Computed values

HSE predicts that Sr/W co-substituted Hf0.5Zr0.5O2 (monoclinic, P21/c) with cation fractions of 6.25% and 6.25%, respectively (stress-free, one quasi-random Hf14Zr14Sr2W2O64 cell) (remark: not checked against measurements) has a calculated band gap (counting any defect levels) of 3.99 eV. rev-vdW-DF2 gives parallel (P) GaSe-type AlSe on PtSe2, stacked AbC BccB from bottom to top (sites lettered from the bottom, anions in capitals, strained to a common lattice) (remark: not checked against measurements) a calculated band gap of 1.18 eV. r²SCAN predicts that wurtzite-structure Al0.75Sc0.25N containing 8.33 at.% calcium and 8.33 at.% hafnium relative to total cations (stress-free, one quasi-random Al28Sc12Hf4Ca4N48 cell) (remark: the same calculation in HSE06 missed its lab check) has a calculated band gap (counting any defect levels) of 2.50 eV. HSE06 on r2SCAN+rVV10 geometries gives planar-constrained hexagonal h-AlN with 16.7% of the cations replaced by B and 16.7% by Lu (stress-free, one quasi-random Al32B8Lu8N48 cell) (remark: this method missed its lab check) a calculated band gap (counting any defect levels) of 3.47 eV. HSE06 on r2SCAN+rVV10 geometries predicts that La-doped polar orthorhombic Hf0.75Zr0.25O2 (Pca2₁) with La on 12.5% of cation sites and charge-compensating vacancies on 3.12% of O sites (stress-free, one quasi-random Hf21Zr7La4O62 cell, uniform polarization reversal with oxygen crossing the cation planes, through Pbcm) (remark: includes an atom's hop to another site) has a calculated band gap (at the transition state) of 5.08 eV. DD-PBE0 on r2SCAN+rVV10 geometries gives a rock-salt MgO supercell with 1 of its 16 Mg atoms replaced by Zn (stress-free, space group Im-3m) (remark: not checked against measurements) a calculated band gap of 7.62 eV. HSE06 on r2SCAN+rVV10 geometries gives a bilayer of GaSe-type GaInSe2 (Se-Ga-In-Se from the bottom) in AbbA CaaC stacking (sites lettered from the bottom, anions in capitals) (remark: not checked against measurements) a calculated band gap of 1.86 eV. HSE06 on r2SCAN+rVV10 geometries predicts that wurtzite AlN:Mg,Hf (12.5 cation% Mg, 12.5 cation% Hf, dopants filling adjacent basal cation planes sequentially) (stress-free, Al36Mg6Hf6N48 cell) (remark: this method missed its lab check) has a calculated band gap (counting any defect levels) of 3.37 eV. HSE06 on r2SCAN+rVV10 geometries gives lanthanum-doped HfO2, antipolar orthorhombic phase (Pbca), 6.25% of cation sites doped, 1.56% of oxygen sites vacant as compensation (clamped to the polar phase's (111) plane at +2% biaxial strain, in its own lowest orientation, one quasi-random Hf30La2O63 cell) (remark: not checked against measurements) a calculated band gap (counting any defect levels) of 5.81 eV. HSE06 on r2SCAN+rVV10 geometries gives wurtzite-structure AlN containing 16.7 at.% beryllium and 16.7 at.% silicon relative to total cations (stress-free, one quasi-random Al32Be8Si8N48 cell, uniform polarization reversal through the layered hexagonal structure) a calculated band gap (at the transition state) of 4.16 eV. HSE06 on r2SCAN+rVV10 geometries gives polar orthorhombic (Pca21) ZrO2 (clamped to the polar phase's (101) plane at 0% biaxial strain, in its own lowest orientation) (remark: not checked against measurements) a calculated band gap of 5.52 eV. HSE06 on r2SCAN+rVV10 geometries predicts that the P21/c monoclinic phase of ZrO2 with Ca dopants at 6.25% of cation sites and charge-neutralizing O vacancies at 3.12% of sites (clamped to the polar phase's (001) plane at 0% biaxial strain, in its own lowest orientation, one quasi-random Zr30Ca2O62 cell) (remark: not checked against measurements) has a calculated band gap (counting any defect levels) of 4.97 eV. LDA predicts that zinc blende AlN co-doped with 12.5% Zn and 12.5% Sn on the cation sites (stress-free, one quasi-random Al36Zn6Sn6N48 cell) (remark: the same calculation in HSE06 missed its lab check) has a calculated band gap (counting any defect levels) of 1.74 eV. DD-PBE0 on r2SCAN+rVV10 geometries gives perovskite SrZrO3:Ga,Ta (1 Ga_Zr + 1 Ta_Zr per 8 f.u.) (lowest arrangement found, stress-free, space group P-1) (remark: not checked against measurements) a calculated band gap of 5.30 eV. GGA-PBEsol gives the P21/c monoclinic phase of Hf0.5Zr0.5O2 with Pr dopants at 18.8% of cation sites and charge-neutralizing O vacancies at 4.69% of sites (stress-free, one quasi-random Hf13Zr13Pr6O61 cell) (remark: not checked against measurements; the monoclinic phase is strongly distorted; 4f levels left out) a calculated band gap (counting any defect levels) of 3.64 eV. HSE06 on r2SCAN+rVV10 geometries predicts that zinc blende GaN co-doped with 25% Ca and 25% Ge on the cation sites (stress-free, one quasi-random Ga24Ca12Ge12N48 cell) (remark: this method missed its lab check) has a calculated band gap (counting any defect levels) of 1.73 eV. r2SCAN+rVV10 predicts that Cd-doped wurtzite ZnS with Cd on 16.7% of cation sites (stress-free, one quasi-random Zn40Cd8S48 cell) (remark: the same calculation in HSE06 missed its lab check) has a calculated band gap (counting any defect levels) of 2.48 eV. HSE06 on r2SCAN+rVV10 geometries predicts that polar orthorhombic (Pca21) Hf0.5Zr0.5O2 with Sc on 3.12% of the cation sites and P on 3.12% of the cation sites (stress-free, one quasi-random Hf15Zr15ScPO64 cell, uniform polarization reversal with the polar and spacer layers swapping roles) has a calculated band gap (at the transition state) of 5.86 eV. r2SCAN+rVV10 predicts that a parallel bilayer of H-WTe2 on ZrS2 in AbC BcB stacking (sites lettered from the bottom, anions in capitals, strained to a common lattice) (remark: not checked against measurements; rough, as the gap is nearly or fully closed; a negative gap means that bands overlap) has a calculated band gap of -0.01 eV. HSE06 on r2SCAN+rVV10 geometries predicts that w-Zn0.67Mg0.33O with 2.08% Si and 2.08% compensating vacancies on the cation sublattice (stress-free, one quasi-random Zn30Mg16SiO48 cell, lowest unconstrained path found for polarization reversal in 48 formula units) has a calculated band gap (at the transition state) of 2.92 eV. HSE06 on r2SCAN+rVV10 geometries gives polar orthorhombic (Pca21) HfO2 with Al on 3.12% of the cation sites and P on 3.12% of the cation sites (stress-free, one quasi-random Hf30AlPO64 cell, uniform polarization reversal with the polar and spacer layers swapping roles) (remark: a more distorted form of the stress-free polar phase is lower; another path to the same state is lower) a calculated band gap (at the transition state) of 5.98 eV. GGA-PBEsol predicts that perovskite BaTiO3 with 2 Na for Ba and 1 O vacancy in 8 formula units (lowest arrangement found, stress-free, space group Pm) (remark: not checked against measurements) has a calculated band gap of 2.08 eV. HSE06 on r2SCAN+rVV10 geometries predicts that Er-doped polar orthorhombic Hf0.5Zr0.5O2 (Pca2₁) with Er on 6.25% of cation sites and charge-compensating vacancies on 1.56% of O sites ((111) film at -2% biaxial strain, one quasi-random Hf15Zr15Er2O63 cell, uniform polarization reversal with the polar and spacer layers swapping roles) (remark: 4f levels left out) has a calculated band gap (at the transition state) of 5.18 eV. HSE06 on r2SCAN+rVV10 geometries gives Hf0.5Zr0.5O2 (Pca2₁) ((011) film at +3% biaxial strain, one quasi-random Hf16Zr16O64 cell, lowest unconstrained path found for polarization reversal in 32 formula units) a calculated band gap (at the transition state) of 5.56 eV.